formula; symmetry; system; functional; remark; result
gas-phase oxidative addition of H2S to Pt(CH3)2 to form PtH(CH3)2(SH); -; -; transition-state theory with Eckart tunneling on CCSD(T)//ωB97X-D3(BJ); "the same calculation in ωB97M-V missed its lab check on rates; overstated, as the saddle lies below the reactants; may be far slower at low pressure; its basis overbinds saddles with such heavy atoms, so the barrier is probably too low"; "base-10 logarithm of the limiting high-pressure rate constant k_∞ in cm³ molecule⁻¹ s⁻¹ at 100 °C -9.4; base-10 logarithm of the limiting high-pressure rate constant k_∞ in cm³ molecule⁻¹ s⁻¹ at 200 °C -9.4; base-10 logarithm of the limiting high-pressure rate constant k_∞ in cm³ molecule⁻¹ s⁻¹ at 300 °C -9.7; base-10 logarithm of the limiting high-pressure rate constant k_∞ in cm³ molecule⁻¹ s⁻¹ at 400 °C -10.1"
zinc blende silicon carbide; -; carbon–carbon complex (C(Si)–C(Si)), 3C polytype, charge +1, spin 1/2, about Cs symmetry, nucleus: C with 3 C at 1.52 to 1.53 Å, part of the defect, 2.69 Å from the atom with the most spin; DFT-HSE06; -; "A(¹³C) principal value (smallest in magnitude) 4.08 MHz; intermediate-magnitude principal value of the ¹³C hyperfine tensor 8.84 MHz; largest-magnitude principal component of the carbon-13 HFC tensor 8.87 MHz; part of the ¹³C hyperfine constant a_iso due to core-electron spin polarization 3.50 MHz"
BiSbTe3; P2/m; interstitial Cr, an ordered alloy; r2SCAN+rVV10 with HSE06 band edges; "an unsure finite-size correction; a lower state may be missing; spin-orbit coupling matters here, and is left out; less sure for a partly filled d or f shell; a charge may not be stable; this method missed its lab check"; "(2+/1+) charge transition level above the VBM 0.24 eV; (2+/1+) charge transition level below the CBM 0.37 eV"
cubic yttrium(III) oxide; -; aluminum–aluminum complex (Al(Y)–Al(Y)), charge -1, spin 1/2, on the Y site with 6 O at a mean 2.28 Å and the Y site with 6 O at a mean 2.28 Å, about C1 symmetry, nucleus: Y with 6 O at 2.21 to 2.41 Å, with the most spin; PBEsol on HSE06 geometries; -; spin density integrated over the atom's Voronoi cell 0.177 electrons
oxygen vacancy near the HfO2/Si(001) interface; -; 1.1 Å into the amorphous HfO2 from interface 1, the upper (001) face of Si against HfO2, total charge 0, reaction: the O vacancy + H2 → 2 H on its cations; DFT-HSE06; "one path at one site in one model; the bonds that change differ from those named; an end point may not be fully relaxed; more than one step, with one saddle converged; not checked against measurements"; transition-state energy relative to the isolated neutral site and gas-phase H2 1.06 eV
C; Fd-3m; Ti on C's site, charge +1, spin 1/2, about C1 symmetry, nucleus: C with 4 C at 1.53 to 1.55 Å, 3.63 Å from the atom with the most spin; r2SCAN on HSE06 geometries; -; spin density integrated over the atom's Voronoi cell 0.012 electrons
wurtzite ZnO; P63mc; Li on Zn's site next to interstitial Li, charge 0, Cs symmetry, local vibrational mode: the 6th highest of 8, in a phonon gap; DFT-r2SCAN; "its lab check passed, but had no case like this; the structure may be metastable in r2SCAN"; "ν_harm 346 cm⁻¹; harmonic ν̃ (⁶Li in place of ⁷Li at both of the defect's Li) 349 cm⁻¹; harmonic LVM frequency with one ¹⁶O located 1.82 Å from the defect Li replaced by ¹⁸O 340 cm⁻¹"
substitutional tin (Sn_In) near the interface in an amorphous HfO2-on-In3GaZn2O8 stack, both layers amorphous; -; site in the amorphous In3GaZn2O8 film, 4.0 Å off interface 2, CN = 5 (O); DFT-HSE06; "one site in one model; shallow levels aren't counted"; only stable charge state within the gap of amorphous In3GaZn2O8 1 e
monoclinic ZrO2; P21/c; Nb on Zr's site next to Sc on Zr's site, in its lowest form at each charge; DFT-HSE06; "the pair may not be bound; the supercell may bias an open shell's anisotropy; not checked against measurements"; "algebraically smallest eigenvalue of P_ij, the elastic dipole tensor, in the -2 charge state with E_F at the valence-band edge (positive if the crystal expands) -3.9 eV; P_2 (principal elastic dipole components ordered P_1 ≤ P_2 ≤ P_3, positive = expansive), q = -2, E_F = E_VBM -0.7 eV; elastic dipole tensor, max. principal value (q = -2, E_F at VBM, > 0 for expansion) 6.8 eV"
glassy CaMgSi2O6; -; reaction Mg-O + NH3 → Mg-NH2 + H-O of one molecule with one Mg-O bond, at one 1.97 Å Mg–O bond chosen for a low-energy product, with the attacked Mg bonded to 4 O and the leaving O bonded to 1 Si and 2 Mg at 112° and 125° to the bond; transition-state theory on r2SCAN+rVV10; "not checked against measurements; a learned potential made the glass; other bonds change too; may be several orders of magnitude too high; the search is unsure in glasses with a metal; the attacked bond doesn't fully break; no tunnelling or back reaction"; log₁₀ k_eff (effective rate per bond in s⁻¹, equilibrium with 1 bar gas, 25 °C) -13.1
beta-gallia; -; vacancy–calcium complex (V(O)–Ca(Ga)), charge +2, spin 1/2, on the Ga site with 4 O at a mean 1.84 Å and the O site with 3 Ga at a mean 1.91 Å, about C1 symmetry, nucleus: Ga with 4 O at 1.81 to 1.90 Å, 1.9 Å from the atom with the most spin; DFT-HSE06; -; "C_Q(⁶⁹Ga) 31.3 MHz; nuclear quadrupole coupling asymmetry η 0.38; spin density integrated over the atom's Voronoi cell -0.007 electrons; s contribution to the site's PAW-sphere spin magnetisation -0.004 electrons; integrated p spin density inside the atomic PAW sphere -0.010 electrons; d contribution to the site's PAW-sphere spin magnetisation 0.004 electrons"
H/Ge(110) (H-capped everywhere but the reacting site); -; band of the wag of BH2 bonded to two Ge (one mode per cell) at the reacting site after the step B2H6(g) → BH3* + BH3(g) (at two bonded surface atoms (bare Ge and bare Ge)), lateral cell size 1.4 nm²; rev-vdW-DF2; the product may have lower forms; ν̃_harm 629 cm⁻¹
α-Al2O3; R-3c; Ge on Al's site next to Hf on Al's site, charge -1, spin 1/2, about C3 symmetry, nucleus: Hf with 6 O at 2.00 to 2.17 Å, part of the defect, 2.7 Å from the atom with the most spin; PBEsol on HSE06 geometries; -; spin density integrated over the atom's Voronoi cell 0.147 electrons
SrZrO3-based perovskite alloy with 1 Ga on the Zr sublattice and 1 F on the O sublattice per 8 formula units; -; lowest-energy configuration found, zero stress, space group P1, pseudocubic axes a ≤ b ≤ c, single-domain response at 0 K and constant strain; DFT (LDA); "the same calculation in r2SCAN+rVV10 missed its lab check; the cell is polar, so this may be a frozen ferroelectric's response"; "lowest principal value of the static dielectric constant κ 25.7; intermediate principal component of the diagonalized static dielectric tensor 28.0; highest principal value of the static permittivity tensor 36.8"
unpassivated (110) face of rutile-structured SnO2; -; ordered monolayer of the amine C12H27N (R-NH2 → RNH2*, R = dodecyl), 3.11 molecules/nm², 2 per cell; r2SCAN+rVV10 on rev-vdW-DF2 geometries; "not checked against measurements; sensitive to the slab's thickness"; ΔE_rxn per molecule (vs uncoated surface + gas, negative if favourable) -2.89 eV
hexagonal aluminum nitride; P63mc, #186; aluminum recoil atom, wurtzite phase, 97.2 eV PKA bonded to 4 N, 192 atoms, T = 0 K, launched ~3° off [10-10] and 59° off the vector to a bonded neighbor, aimed to miss the N atom 3.6 Å ahead by 0.5 Å, one MD run; r2SCAN molecular dynamics; -; "PKA kinetic energy at t = 3.42 fs 91.95 eV; PKA kinetic energy at t = 4.72 fs 88.89 eV; PKA kinetic energy at t = 7.4 fs 78.98 eV; PKA kinetic energy at t = 10.73 fs 49.51 eV; PKA kinetic energy at t = 16.26 fs 24.62 eV; PKA kinetic energy at t = 24.11 fs 15.06 eV"
CaF2(111); -; reaction Ca* + 2 F* + 2 SiBr4(g) → Ca vacancy + CaBr2(g) + 2 SiFBr3(g) at a top Ca atom (originally bonded to 7 F), 1.52 nm² cell; ωB97M-V//r2SCAN+rVV10; r2SCAN+rVV10 missed its lab check on which materials etch; overall energy of reaction per atom etched 4.84 eV
bare Ir(111) surface; -; "surface Ir atom (bonded to 9 Ir, and to W of the adsorbate; 0.3 Å above the adsorbate-free surface's top heavy atom) beside the adsorbed product of the step WF6 → WF5* + F*, surface concentration Γ = 0.98 nm⁻²"; PBEsol ΔSCF on r2SCAN+rVV10 geometries; "its lab check passed, but had no case like this; the product may have lower forms"; "Ir 4f7/2 core-level binding energy relative to E_F (calibrated against one experimental peak) 60.61 eV; Ir 4f7/2 binding energy shift relative to the substrate peak -0.19 eV"
tetragonal SrTiO3; I4/mcm; Al on Ti's site next to interstitial H, charge +1, spin 1/2, about C1 symmetry, nucleus: Sr with 1 H at 2.44 Å and 11 O at 2.54 to 2.87 Å, 2.85 Å from the atom with the most spin; DFT-HSE06; "some of the distortion may be the host's own; the isotropic part lacks core polarization"; "⁸⁷Sr Fermi contact constant a 4.97 MHz; dipolar hyperfine coupling constant T of ⁸⁷Sr (A∥ = a_iso + 2T) 0.38 MHz"
an extra Ti atom in amorphous Al2O3; -; charge 0, mean over cells' lowest sites; r2SCAN+rVV10 on r2SCAN geometries; "not checked against measurements; a learned potential made the glass; charge or spin leaves the guest in some cells"; "incorporation energy with respect to bulk Ti 1.83 eV; dissolution energy with respect to a free Ti atom -3.04 eV"
interstitial O near the a-HfO2/a-In2O3 interface; -; z = 6.8 Å into a-In2O3 (z = 0 at interface 1), bonding neighbors: q = +2, 1 In + 2 O, and q = -2, 4 In; TASK; "one site in one model; includes a wider rearrangement of the stack; the defect moves or rebonds away from this site; not converged with the cell's size; its depth differs with its charge; the same calculation in HSE06 missed its lab check"; "U_eff = E(q+1) + E(q−1) − 2E(q) at q = 0 1.39 eV; U_eff = E(q+1) + E(q−1) − 2E(q) at q = -1 -0.98 eV"
gaseous AlH2(OtBu); -; name: (tert-butoxo)dihydridoaluminium; G0W0@ωB97X-D3(BJ)//ωB97X-D3(BJ); not checked against measurements; "binding energy of occupied level 8, counted from the highest, with levels of like energy grouped 14.3 eV; binding energy of occupied level 9, counted from the highest, with levels of like energy grouped 15.6 eV; binding energy of occupied level 10, counted from the highest, with levels of like energy grouped 16.2 eV; binding energy of occupied level 11, counted from the highest, with levels of like energy grouped 18.8 eV; binding energy of occupied level 12, counted from the highest, with levels of like energy grouped 22.6 eV; binding energy of occupied level 13, counted from the highest, with levels of like energy grouped 24.9 eV"
zinc-blende GaP; F-43m; Mg on Ga's site next to interstitial H, charge -1, spin 1/2, about Cs symmetry, nucleus: Ga with 4 P at 2.35 to 2.36 Å, 3.87 Å from the atom with the most spin; PBEsol on HSE06 geometries; "this charge is never the stable one; the isotropic part lacks core polarization"; "⁶⁹Ga isotropic hyperfine coupling 132 MHz; b(⁶⁹Ga) (axial hf term, A∥ = a + 2b) 4.58 MHz"
the gas-phase ligand exchange Ti(N(CH3)2)4 + SiH(CH3)3 → TiH(N(CH3)2)3 + Si(CH3)3(N(CH3)2); -; -; transition-state theory with Eckart tunneling on ωB97M-V//ωB97X-D3(BJ); "not checked against measurements; a lower saddle may exist"; "base-10 logarithm of the limiting high-pressure rate constant k_∞ in cm³ molecule⁻¹ s⁻¹ at 100 °C -27.2; base-10 logarithm of the limiting high-pressure rate constant k_∞ in cm³ molecule⁻¹ s⁻¹ at 200 °C -25.0; base-10 logarithm of the limiting high-pressure rate constant k_∞ in cm³ molecule⁻¹ s⁻¹ at 300 °C -23.5; base-10 logarithm of the limiting high-pressure rate constant k_∞ in cm³ molecule⁻¹ s⁻¹ at 400 °C -22.5"